{"compound": "Au-Hg compound Au₄Hg₃", "space_group": "Immm, No. 71", "method": "HSE06", "remark": "doubtful: it relaxed to a cell whose proportions differ from the given one's by over 8%", "N(E) within ~0.2 eV of E_F [states/eV per atom]": 0.249}